Computed values

Compound	Space group	Theory	Optical dielectric constant (real part, 633 nm)	Imaginary part of the dielectric constant at a wavelength of 633 nm
Ag2AuIn	I-4m2	r2SCAN	-13	11